Simulation summary

## YSc5AlN7 (Cm), neutral Sc vacancy (site 4 of 5), 42-atom cell
r²SCAN results
mean outward relaxation of the nearest neighbours around the defect: 0.163 angstrom
displacement d_max of the most displaced host atom: 0.183 angstrom

## LiLa3Ti4O12 (Cm, monoclinic), neutral point defect Vac_La (11-fold site), 40-atom simulation cell
r²SCAN results
mean outward relaxation of the nearest neighbours around the defect: 0.113 angstrom
displacement d_max of the most displaced host atom: 0.184 angstrom